PBEsol on r2SCAN+rVV10 geometries predicts that Sc in place of Al paired with O in place of N at the 180° domain wall on (10-10) in wurtzite AlN (the zigzag inversion boundary IDB*, charge +1, defect at (0.333, 0.667, 0) and (-0.333, 0.333, 0) of the non-polar parent's cell, one defect per 93 Å² of wall) (remark: not checked against measurements; uncorrected for its images' field, which can attract the wall) has a domain-wall binding energy of the defect (positive = bound) of 0.206 eV and an unsigned energy difference of the defect between the two domains of 0.000 eV. HSE06 on r2SCAN+rVV10 geometries gives tetragonal PbTiO₃ with Fe replacing Ti at the 180° domain wall on (100) (a and b constrained to SrTiO₃ substrate values, total defect charge q = -1, defect at x, y, z = (0.5, 0.5, 0.5) in the non-polar parent phase cell, one per 65 Å² of wall area) (remark: not checked against measurements; uncorrected for its images' field, which can attract the wall) a domain-wall binding energy of the defect (positive = bound) of 0.077 eV and an unsigned energy difference of the defect between the two domains of 0.001 eV. LDA on r2SCAN+rVV10 geometries gives an Gd_Hf + V_O complex at the (010)-plane 180° domain wall in Pca2₁ orthorhombic Hf₀.₅Zr₀.₅O₂ (with the tetragonal pattern reversed and the polar layers in register, which is locally Pbca, cations ordered in planes that alternate along c, charge +1, defect at (0, 0, 0) and (0.25, -0.25, 0.25) of the non-polar parent's cell, 3-fold O site, one defect per 53 Å² of wall) (remark: not checked against measurements; uncorrected for its images' field, which can attract the wall) a domain-wall binding energy of the defect (positive = bound) of 0.044 eV and an unsigned energy difference of the defect between the two domains of 0.001 eV. r2SCAN+rVV10 gives Sc_Al at the 180° (101̄0) domain wall in wurtzite AlN (IDB* boundary (zigzag), defect carrying charge 0, sheet density of one defect per 93 Å²) (remark: not checked against measurements) a domain-wall binding energy of the defect (positive = bound) of 0.077 eV and an unsigned energy difference of the defect between the two domains of 0.000 eV. HSE06 on r2SCAN+rVV10 geometries gives As_N at the 180° (101̄0) domain wall in wurtzite AlN (IDB* boundary (zigzag), defect carrying charge 0, sheet density of one defect per 185 Å²) (remark: not checked against measurements; a deeper place may be missing) a domain-wall binding energy of the defect (positive = bound) of 0.050 eV. r2SCAN on r2SCAN+rVV10 geometries predicts that Gd-doped 180° (100) domain wall (Gd on the Zr site) in the polar orthorhombic Pca2_1 phase of ZrO₂ (with the tetragonal pattern reversed and the polar layers in register, charge -1, defect at (0, 0, 0) of the non-polar parent's cell, one defect per 51 Å² of wall) (remark: not checked against measurements; uncorrected for its images' field, which can attract the wall) has a domain-wall binding energy of the defect (positive = bound) of 0.163 eV and an unsigned energy difference of the defect between the two domains of 0.001 eV. LDA on r2SCAN+rVV10 geometries predicts that an Al vacancy at the 180° domain wall on (213̄0) in wurtzite AlN (an IDB* broken by a kink at every 2.5 cells, which steps forward by shifting these kinks along, carrying one defect of charge -3 on every 82 Å² of wall) (remark: not checked against measurements; uncorrected for its images' field, which can attract the wall) has a domain-wall binding energy of the defect (positive = bound) of 0.622 eV and an unsigned energy difference of the defect between the two domains of 0.000 eV. r2SCAN+rVV10 gives N-doped 180° (110) domain wall (N on the O site) in the polar orthorhombic Pca2_1 phase of Hf₀.₅Zr₀.₅O₂ (with the tetragonal pattern reversed and the polar layers in register, cations ordered in planes that alternate along c, charge -1, defect at (0.25, 0.75, 0.25) of the non-polar parent's cell, 3-fold O site, one defect per 74 Å² of wall) (remark: not checked against measurements; uncorrected for its images' field, which can attract the wall) a domain-wall binding energy of the defect (positive = bound) of -0.006 eV and an unsigned energy difference of the defect between the two domains of 0.000 eV. HSE06 on r2SCAN+rVV10 geometries predicts that Si-doped 180° (010) domain wall (Si on the Zr site) in the polar orthorhombic Pca2_1 phase of ZrO₂ (defect at (0, 0, 0) of the nonpolar prototype cell, charge state 0, one per 54 Å² of a Pbca-type wall that reverses the tetragonal pattern and keeps polar-layer registry) (remark: not checked against measurements) has a domain-wall binding energy of the defect (positive = bound) of 0.012 eV and an unsigned energy difference of the defect between the two domains of 0.000 eV. r2SCAN on r2SCAN+rVV10 geometries gives Al-doped 180° (100) domain wall (Al on the Hf site) in the polar orthorhombic Pca2_1 phase of HfO₂ (defect at (0.5, 0, 0.5) of the nonpolar prototype cell, charge state -1, one per 51 Å² of a wall that preserves the tetragonal pattern and polar-layer registry) (remark: not checked against measurements; the wall slides freely from some places; the fixed cell favours places midway through a step; the wall is held partway through a step, so it depends on the defects' spacing; uncorrected for its images' field, which can attract the wall) a domain-wall binding energy of the defect (positive = bound) of 0.491 eV. LDA on r2SCAN+rVV10 geometries predicts that La in place of Hf at the 180° domain wall on (110) in polar orthorhombic (Pca21) Hf0.5Zr0.5O2 (with the tetragonal pattern reversed and the polar layers in register, cations ordered in planes that alternate along c, charge -1, defect at (0, 0, 0) of the non-polar parent's cell, one defect per 74 Å² of wall) (remark: not checked against measurements; the wall slides freely from some places; the wall is held partway through a step, so it depends on the defects' spacing; uncorrected for its images' field, which can attract the wall) has a domain-wall binding energy of the defect (positive = bound) of 0.139 eV. HSE06 on r2SCAN+rVV10 geometries gives Nb in place of Li at the 180° domain wall on (11-20) in R3c LiNbO3 (the Y wall, charge +4, defect at (0.25, 0.25, 0.25) of the non-polar parent's rhombohedral cell, one defect per 82 Å² of wall) (remark: not checked against measurements; a deeper place may be missing; uncorrected for its images' field, which can attract the wall) a domain-wall binding energy of the defect (positive = bound) of 0.083 eV. r2SCAN on r2SCAN+rVV10 geometries gives an associated pair of Mg-on-Al and Hf-on-Al defects in wurtzite AlN, located at the 180° domain wall with wall plane (213̄0) (stepped IDB* (a kink each 2½ cells), propagating through movement of those kinks, net defect charge 0, defect coordinates (0.333, 0.667, 0) and (-0.667, -0.333, 0) referred to the cell of the nonpolar parent phase, one defect in each 82 Å² of wall) (remark: not checked against measurements) a domain-wall binding energy of the defect (positive = bound) of 0.039 eV and an unsigned energy difference of the defect between the two domains of 0.000 eV. HSE06 on r2SCAN+rVV10 geometries predicts that N-doped 180° (100) domain wall (N on the O site) in the polar orthorhombic Pca2_1 phase of HfO₂ (with the tetragonal pattern reversed and the polar layers in register, charge -1, defect at (0.25, 0.25, 0.25) of the non-polar parent's cell, 4-fold O site, one defect per 51 Å² of wall) (remark: not checked against measurements; uncorrected for its images' field, which can attract the wall) has a domain-wall binding energy of the defect (positive = bound) of -0.008 eV and an unsigned energy difference of the defect between the two domains of 0.002 eV. HSE06 on r2SCAN+rVV10 geometries predicts that W substituting for Nb at a (112̄0)-oriented 180° domain wall in R3c LiNbO₃ (Y wall, q = +1, defect at rhombohedral fractional coordinates (0.5, 0.5, 0.5) of the non-polar parent, wall area per defect 82 Å²) (remark: not checked against measurements; uncorrected for its images' field, which can attract the wall) has a domain-wall binding energy of the defect (positive = bound) of 0.038 eV and an unsigned energy difference of the defect between the two domains of 0.002 eV. r2SCAN on r2SCAN+rVV10 geometries gives La-doped 180° (010) domain wall (La on the Hf site) in the polar orthorhombic Pca2_1 phase of HfO₂ (with the tetragonal pattern kept and the polar layers in register, at -1% biaxial strain across the polar axis, charge -1, defect at (0, 0, 0) of the non-polar parent's cell, one defect per 53 Å² of wall) (remark: not checked against measurements; the wall slides freely from some places; uncorrected for its images' field, which can attract the wall) a domain-wall binding energy of the defect (positive = bound) of 0.271 eV. r2SCAN+rVV10 gives a vacancy of Pb paired with a vacancy of O at the head-to-tail 90° domain wall on (101) in tetragonal PbTiO3 (charge 0, defect at (0, 0, 0) and (-0.5, 0, -0.5) of the non-polar parent's cell, one defect per 89 Å² of wall) (remark: not checked against measurements) a domain-wall binding energy of the defect (positive = bound) of 0.239 eV and an unsigned energy difference of the defect between the two domains of 0.001 eV. LDA on r2SCAN+rVV10 geometries gives Y_Al at the 180° (101̄0) domain wall in wurtzite AlN (IDB*-type zigzag wall, +2% biaxial c-plane strain, defect charge 0, wall area per defect 93 Å²) (remark: not checked against measurements) a domain-wall binding energy of the defect (positive = bound) of 0.164 eV and an unsigned energy difference of the defect between the two domains of 0.000 eV. r2SCAN on r2SCAN+rVV10 geometries gives Ta in place of Hf paired with N in place of O at the 180° domain wall on (010) in polar orthorhombic (Pca21) Hf0.5Zr0.5O2 (with the tetragonal pattern kept and the polar layers in register, cations ordered in planes that alternate along c, charge 0, defect at (0, 0, 0) and (0.25, -0.25, 0.25) of the non-polar parent's cell, 3-fold O site, one defect per 53 Å² of wall) (remark: not checked against measurements; the wall slides freely from some places) a domain-wall binding energy of the defect (positive = bound) of 0.130 eV. LDA on r2SCAN+rVV10 geometries gives Hf_Al at the 180° (101̄0) domain wall in wurtzite AlN (IDB*-type zigzag wall, +4% biaxial c-plane strain, defect charge +1, wall area per defect 94 Å²) (remark: not checked against measurements; uncorrected for its images' field, which can attract the wall) a domain-wall binding energy of the defect (positive = bound) of 0.122 eV and an unsigned energy difference of the defect between the two domains of 0.000 eV. r2SCAN+rVV10 gives F-doped 180° (010) domain wall (F on the O site) in the polar orthorhombic Pca2_1 phase of Hf₀.₅Zr₀.₅O₂ (tetragonal pattern: kept, polar layers: in register, cation order: alternating planes along c, defect charge: +1, position in nonpolar parent cell: (0.25, 0.75, 0.25), O site coordination: 3, wall area per defect: 53 Å²) (remark: not checked against measurements; uncorrected for its images' field, which can attract the wall) a domain-wall binding energy of the defect (positive = bound) of 0.001 eV and an unsigned energy difference of the defect between the two domains of 0.008 eV. r2SCAN+rVV10 gives Zr_Ga at the 180° (101̄0) domain wall in wurtzite GaN (IDB* boundary (zigzag), defect carrying charge +1, sheet density of one defect per 99 Å²) (remark: not checked against measurements; uncorrected for its images' field, which can attract the wall) a domain-wall binding energy of the defect (positive = bound) of 0.077 eV and an unsigned energy difference of the defect between the two domains of 0.000 eV. PBEsol on r2SCAN+rVV10 geometries predicts that B_Al at the 180° (101̄0) domain wall in wurtzite AlN (IDB*-type zigzag wall, -2% biaxial c-plane strain, defect charge 0, wall area per defect 92 Å²) (remark: not checked against measurements) has a domain-wall binding energy of the defect (positive = bound) of 0.216 eV and an unsigned energy difference of the defect between the two domains of 0.000 eV. HSE06 on r2SCAN+rVV10 geometries predicts that an Y_Hf + V_O complex at the (010)-plane 180° domain wall in Pca2₁ orthorhombic Hf₀.₅Zr₀.₅O₂ (with the tetragonal pattern reversed and the polar layers in register, which is locally Pbca, cations ordered in planes that alternate along c, charge +1, defect at (0, 0, 0) and (0.25, -0.25, -0.25) of the non-polar parent's cell, 3-fold O site, one defect per 53 Å² of wall) (remark: not checked against measurements; the defect partly reverses its neighbours; the defect changes its form as the wall passes; a layer can be half reversed, so the wall's places are only nominal; the defect's form is only metastable; uncorrected for its images' field, which can attract the wall) has a domain-wall binding energy of the defect (positive = bound) of -0.059 eV.